| Crystal | Symmetry | System | Theory | HSE06 migration energy for vacancy-mediated Cs diffusion along the most favorable pathway [eV] |
|---|---|---|---|---|
| monoclinic ordered CsIn₀.₅Ga₀.₅Te₀.₅S₁.₅ | C2/c, no. 15 | ion: Cs, by: vacancy, directions: 1 | a search for hops corrected in HSE06 (with a learned potential, which alone relaxed some or all structures) | 0.42 |
| Cs3ErAs2 | Ibam | ion: Cs, by: vacancy, directions: 1 | a search for hops corrected in HSE06 (with a learned potential, which alone relaxed some or all structures) | 0.09 |